Computed values

wurtzite AlN, Pt atom occupying an Al lattice site, M_tot = 2 μ_B at q = +1, M_tot = 3 μ_B at q = 0
functional: HISS
remark: such values missed their lab check
vertical transition energy for radiative electron capture, initial charge state +1: 3.75 eV
Franck-Condon photoionization energy for electron release from charge 0: 5.51 eV
vertical transition energy for radiative hole capture, initial charge state 0: 1.11 eV
vertical optical ionization energy, hole to the valence band, initial charge state +1: 2.87 eV

antiferrodistortive SrTiO3, Au atom occupying a Ti lattice site, M_tot = 1 μ_B at q = 0, M_tot = 0 μ_B at q = -1
functional: DD-r2SCAN
remark: one charge is never the lowest (negative U); depends on the cell's size; may include a distortion of the host itself; such values missed their lab check
vertical transition energy for radiative electron capture, initial charge state 0: 0.45 eV
Franck-Condon photoionization energy for electron release from charge -1: 2.90 eV
vertical transition energy for radiative hole capture, initial charge state -1: 0.85 eV
vertical optical ionization energy, hole to the valence band, initial charge state 0: 3.30 eV

wurtzite ZnO, Pb atom occupying a Zn lattice site, M_tot = 1 μ_B at q = +1, M_tot = 0 μ_B at q = 0
functional: HISS
remark: such values missed their lab check
vertical transition energy for radiative electron capture, initial charge state +1: 0.60 eV
Franck-Condon photoionization energy for electron release from charge 0: 2.41 eV
vertical transition energy for radiative hole capture, initial charge state 0: 1.05 eV
vertical optical ionization energy, hole to the valence band, initial charge state +1: 2.86 eV

4H-SiC (P63mc), C on Si's site next to Cl on C's site, on the hexagonal site of C and the quasi-cubic site of Si, net spin 0 μB at charge +3 and 1 μB at charge +2, in a metastable form at charge +2
functional: HISS
remark: such values missed their lab check
vertical transition energy for radiative electron capture, initial charge state +3: 2.14 eV
Franck-Condon photoionization energy for electron release from charge +2: 2.97 eV
vertical transition energy for radiative hole capture, initial charge state +2: 0.71 eV
vertical optical ionization energy, hole to the valence band, initial charge state +3: 1.54 eV

cubic Y2O3 (Ia-3), Mn atom occupying an Y lattice site, Y site in a shell of 6 O, mean radius 2.28 Å, charge states +1 and 0 with net moments of 3 μB and 4 μB respectively
functional: r2SCAN
remark: the host also self-traps holes; such energies were too low in their lab check
vertical transition energy for radiative hole capture, initial charge state 0: 0.38 eV
vertical optical ionization energy, hole to the valence band, initial charge state +1: 3.31 eV

Si2N2O (Cmc2_1), Ti atom occupying a Si lattice site, M_tot = 0 μ_B at q = 0, M_tot = 1 μ_B at q = -1
functional: HSE06
remark: such energies were too low in their lab check
vertical transition energy for radiative electron capture, initial charge state 0: 1.34 eV
Franck-Condon photoionization energy for electron release from charge -1: 3.27 eV
vertical transition energy for radiative hole capture, initial charge state -1: 3.33 eV
vertical optical ionization energy, hole to the valence band, initial charge state 0: 5.26 eV

monoclinic HfO2, Ti-H pair (Ti_{Hf}–H_{i}), M_tot = 1 μ_B at q = -2, M_tot = 2 μ_B at q = -3
functional: HSE06
remark: the pair isn't bound at some charges; the host also self-traps holes; such energies were too low in their lab check
vertical transition energy for radiative hole capture, initial charge state -3: 4.52 eV

low quartz (SiO2), C-Li pair (C_{O}–Li_{i}), spin magnetic moments of 1 and 2 μB in charge states +2 and +1, respectively, metastable in charge state +1
functional: DD-r2SCAN
remark: one charge is never the lowest (negative U); the pair isn't bound at some charges; such values missed their lab check
vertical transition energy for radiative electron capture, initial charge state +2: 1.43 eV
Franck-Condon photoionization energy for electron release from charge +1: 7.37 eV
vertical transition energy for radiative hole capture, initial charge state +1: 3.21 eV
vertical optical ionization energy, hole to the valence band, initial charge state +2: 9.15 eV

zinc-blende ZnS, Ag atom occupying a Zn lattice site, M_tot = 2 μ_B at q = +1, M_tot = 1 μ_B at q = 0
functional: r2SCAN
remark: one charge would lose its carrier to a band; depends on the cell's size; such energies were too low in their lab check
vertical transition energy for radiative electron capture, initial charge state +1: 2.61 eV
vertical optical ionization energy, hole to the valence band, initial charge state +1: 0.10 eV

β-Si3N4, C-vacancy pair (C_{N}–V_{N}), N sites: CN = 3 to Si, d_avg = 1.73 Å, and CN = 3 to Si, d_avg = 1.74 Å, M = 1 μB (q = +1), 0 μB (q = 0), metastable at q = +1
functional: HSE06
remark: one charge is never the lowest (negative U); such energies were too low in their lab check
vertical transition energy for radiative electron capture, initial charge state +1: 3.77 eV
Franck-Condon photoionization energy for electron release from charge 0: 5.71 eV
vertical transition energy for radiative hole capture, initial charge state 0: 0.06 eV
vertical optical ionization energy, hole to the valence band, initial charge state +1: 1.99 eV

α-quartz GeO2 (P3121), Al on Ge's site, net spin 2 μB at charge +1 and 1 μB at charge 0, in a metastable form at charge +1
functional: HSE06
remark: such energies were too low in their lab check
vertical transition energy for radiative electron capture, initial charge state +1: 3.99 eV
vertical optical ionization energy, hole to the valence band, initial charge state +1: 1.60 eV

cassiterite (SnO2), Co atom occupying a Sn lattice site, spin magnetic moments of 1 and 2 μB in charge states 0 and -1, respectively, metastable in charge state -1
functional: HSE06
remark: a lower electronic state was found; such energies were too low in their lab check
vertical transition energy for radiative electron capture, initial charge state 0: 0.36 eV
Franck-Condon photoionization energy for electron release from charge -1: 2.18 eV
vertical transition energy for radiative hole capture, initial charge state -1: 0.68 eV
vertical optical ionization energy, hole to the valence band, initial charge state 0: 2.50 eV

monoclinic Ga2O3, Se atom occupying an O lattice site, O site, CN = 3 (Ga), d_avg = 1.91 Å, M = 0 μB (q = +4), 1 μB (q = +3), metastable at q = +4
functional: HSE06
remark: it has rearranged away from the named sites; one charge is never the lowest (negative U); an unsure charge correction; such energies were too low in their lab check
vertical transition energy for radiative electron capture, initial charge state +4: 0.63 eV

A-La2O3, Ni atom occupying a La lattice site, spin magnetic moments of 2 and 1 μB in charge states -1 and -2, respectively, metastable in charge state -1
functional: HSE06
remark: it has rearranged away from the named sites; the host also self-traps holes; such energies were too low in their lab check
vertical transition energy for radiative hole capture, initial charge state -2: 2.09 eV
vertical optical ionization energy, hole to the valence band, initial charge state -1: 4.46 eV

bixbyite In2O3, Se atom occupying an O lattice site, M_tot = 1 μ_B at q = +5, M_tot = 0 μ_B at q = +4
functional: HSE06
remark: it has rearranged away from the named sites; one charge is never the lowest (negative U); an unsure charge correction; such energies were too low in their lab check
vertical transition energy for radiative electron capture, initial charge state +5: 1.48 eV

indium gallium zinc oxide InGaZnO4 (P2/m), Hf-vacancy pair (Hf_{In}–V_{Ga}), ordered-cation cell, In site, coordination number 6 (O), d_avg = 2.19 Å, M = 1 μB (q = +1), M = 2 μB (q = 0), metastable at q = +1
functional: HISS
remark: may be a broken-symmetry spin state; one charge is never the lowest (negative U); such values missed their lab check
vertical transition energy for radiative electron capture, initial charge state +1: 1.75 eV
vertical optical ionization energy, hole to the valence band, initial charge state +1: 2.29 eV

ordered Hf0.5Zr0.5O2 (Pc), vacancy-H pair (V_{O}–H_{i}), O site, CN = 2 Hf + 1 Zr, ⟨d⟩ = 2.11 Å, M = 1 μB (q = +2) and 0 μB (q = +1), metastable geometry for q = +1
functional: r2SCAN
remark: one charge is never the lowest (negative U); the pair isn't bound at some charges; such energies were too low in their lab check
vertical transition energy for radiative electron capture, initial charge state +2: 0.38 eV
Franck-Condon photoionization energy for electron release from charge +1: 2.02 eV

m-ZrO2, Tc atom occupying a Zr lattice site, M_tot = 1 μ_B at q = +2, M_tot = 2 μ_B at q = +1
functional: r2SCAN
remark: such energies were too low in their lab check
vertical transition energy for radiative electron capture, initial charge state +2: 2.55 eV

zinc-blende GaP, native Ga interstitial, M_tot = 1 μ_B at q = 0, M_tot = 0 μ_B at q = -1
functional: r2SCAN
remark: one charge is never the lowest (negative U); such energies were too low in their lab check
vertical transition energy for radiative electron capture, initial charge state 0: 0.21 eV
Franck-Condon photoionization energy for electron release from charge -1: 0.69 eV
vertical transition energy for radiative hole capture, initial charge state -1: 1.15 eV
vertical optical ionization energy, hole to the valence band, initial charge state 0: 1.64 eV

fluorite CaF2, Na atom occupying a Ca lattice site, M_tot = 2 μ_B at q = +1, M_tot = 1 μ_B at q = 0
functional: r2SCAN
remark: one charge would lose its carrier to a band; such energies were too low in their lab check
vertical transition energy for radiative electron capture, initial charge state +1: 6.12 eV
vertical optical ionization energy, hole to the valence band, initial charge state +1: 1.91 eV

zircon-type HfSiO4, Si antisite on the Hf site, M_tot = 0 μ_B at q = 0, M_tot = 1 μ_B at q = -1
functional: DD-r2SCAN
remark: such values missed their lab check
vertical transition energy for radiative electron capture, initial charge state 0: 0.57 eV
Franck-Condon photoionization energy for electron release from charge -1: 5.20 eV
vertical transition energy for radiative hole capture, initial charge state -1: 3.39 eV
vertical optical ionization energy, hole to the valence band, initial charge state 0: 8.01 eV

anatase (TiO2), Co atom occupying a Ti lattice site, M_tot = 4 μ_B at q = -1, M_tot = 3 μ_B at q = -2
functional: DD-r2SCAN
remark: the host also self-traps holes; such values missed their lab check
vertical transition energy for radiative hole capture, initial charge state -2: 1.65 eV
vertical optical ionization energy, hole to the valence band, initial charge state -1: 3.36 eV

diamond-cubic Ge, Al-In pair (Al_{Ge}–In_{Ge}), M_tot = 0 μ_B at q = 0, M_tot = 1 μ_B at q = -1
functional: DD-r2SCAN
remark: the pair isn't bound at some charges; such values missed their lab check
vertical transition energy for radiative electron capture, initial charge state 0: 0.54 eV
Franck-Condon photoionization energy for electron release from charge -1: 0.65 eV
vertical transition energy for radiative hole capture, initial charge state -1: 0.05 eV
vertical optical ionization energy, hole to the valence band, initial charge state 0: 0.16 eV

ZB GaAs, Fe at an interstitial site, spin magnetic moments of 4 and 3 μB in charge states +2 and +1, respectively, metastable in charge state +1
functional: r2SCAN
remark: such energies were too low in their lab check
vertical transition energy for radiative electron capture, initial charge state +2: 0.67 eV
Franck-Condon photoionization energy for electron release from charge +1: 0.94 eV
vertical optical ionization energy, hole to the valence band, initial charge state +2: 0.29 eV